Simulation summary

| Compound | Symmetry | Case | Method | Density of states N(E) averaged over approximately EF ± 0.4 eV [states/eV per atom] |
|---|---|---|---|---|
| ZrTi4Mn | C2/m | tantalum-for-zirconium substitution (Ta_Zr), Ta doping level: 25% | DFT (LDA) | 1.076 |